First-principles data

| compound | space group | case | functional | average hole effective mass (HSE06) [mₑ] |
|---|---|---|---|---|
| chalcopyrite BeGeAs2 | - | - | HSE06 with spin-orbit coupling where it matters, averaged at 300 K, over all directions | 0.35 |
| Ga2GeTe | I-42d | - | HSE06 with spin-orbit coupling where it matters, averaged at 300 K, over all directions | 0.32 |
| Ga4SnSb2Te | I-42m | - | HSE06 with spin-orbit coupling where it matters, averaged at 300 K, over all directions | 0.31 |
| Cd2GeSiAs4 | I-4 | - | HSE06 with spin-orbit coupling where it matters, averaged at 300 K, over all directions | 0.27 |
| CuAu-ordered GaSb0.5As0.5 | P-4m2 | - | HSE06 with spin-orbit coupling where it matters, averaged at 300 K, over all directions | 0.29 |
| ordered In0.25Ga0.75Sb | P-43m | - | HSE06 with spin-orbit coupling where it matters, averaged at 300 K, over all directions | 0.31 |
| chalcopyrite MgGeP2 | - | - | HSE06 with spin-orbit coupling where it matters, averaged at 300 K, over all directions | 0.45 |
| CdAl4As4S | R3m | - | HSE06 with spin-orbit coupling where it matters, averaged at 300 K, over all directions | 0.59 |
| InSiS3 | R-3 | - | HSE06 with spin-orbit coupling where it matters, averaged at 300 K, over all directions | 0.91 |
| marcasite RuP2 | - | - | HSE06 with spin-orbit coupling where it matters, averaged at 300 K, over all directions | 0.32 |
| ZnGaPS | Pmm2 | - | HSE06 with spin-orbit coupling where it matters, averaged at 300 K, over all directions | 0.38 |
| PtSnTe | P213 | - | HSE06 with spin-orbit coupling where it matters, averaged at 300 K, over all directions | 0.23 |
| Ag2CdSnTe4 | I-42m | - | HSE06 with spin-orbit coupling where it matters, averaged at 300 K, over all directions | 0.45 |
| Ag2MgSiSe4 | Pc | carriers: holes | HSE06 with spin-orbit coupling where it matters, averaged at 300 K, over all directions | 1.43 |
| BaAg2SnS4 | I222 | - | HSE06 with spin-orbit coupling where it matters, averaged at 300 K, over all directions | 0.48 |
| ordered In0.25Al0.75Te | P6_3mc | - | HSE06 with spin-orbit coupling where it matters, averaged at 300 K, over all directions | 0.36 |